Computed values

Within DFT (r2SCAN), Y3Mg3PdPtCu (P-6) is found to have a DOS at EF of 0.77 per eV per atom.
YZn3Ga2 intermetallic (C2/m) was studied in DFT (r2SCAN), where its DOS at EF equals 0.20 per eV per atom.
Within DFT (r2SCAN), CaAuSn intermetallic (Imm2) is found to have a DOS at EF of 0.33 per eV per atom.
Within DFT (r2SCAN), Y2MnPd3Si4 (yttrium manganese palladium silicide) (P-4m2) is found to have a DOS at EF of 0.40 per eV per atom.
Y4MgRu2Ag (R-3m) was studied in DFT (r2SCAN), where its DOS at EF equals 0.64 per eV per atom.
Ag5BiSe6 (silver bismuth selenide) (C2/m) was studied in DFT (r2SCAN), where its DOS at EF equals 0.43 per eV per atom.
Within DFT (r2SCAN), Sc2ZrIr3 intermetallic (P4/mmm) is found to have a DOS at EF of 0.39 per eV per atom.
CuGa5O8 (copper gallium oxide) (F-43m) was studied in DFT (r2SCAN), where its DOS at EF equals 0.21 per eV per atom.